optB88-vdW on rev-vdW-DF2 geometries predicts that an ordered monolayer of the carboxylic acid C8H8O2 (R-COOH → RCOO* + H*, R = benzyl, H* on a surface anion) on clean (001) surface of monoclinic WO₃ (packing density 3.69 molecules/nm², 2 per supercell) (remark: not checked against measurements; protons moved, so the layer isn't quite the equation's product) has an average reaction energy per adsorbate (uncoated surface and gas as reference, negative = favourable) of -1.90 eV.